First-principles data

Within TM, copper carbodiimide (CuCN2) (R-3m) (under uniaxial strain of -1.5% in the [0001] direction) is found to have a DOS within ~0.2 eV of EF of 0.481 states/eV per atom, a mean magnitude of the group velocity on the Fermi surface of 3.934 10⁵ m/s, a strain energy of 1.756 meV/atom and an axial stress under uniaxial loading (tensile positive) of -4.012 GPa.

AgAu2In (Cmc21) was studied in DFT-HSE06, where its DOS within ~0.2 eV of EF equals 0.235 states/eV per atom.